First-principles data

| Crystal | observed | Functional | Formation enthalpy [eV atom⁻¹] |
|---|---|---|---|
| NaCl-type lanthanum monoselenide | formation enthalpy = -405 kJ/mol, or -2.099 eV/atom (cubic, 298 K) | r2SCAN+rVV10 | -2.27 |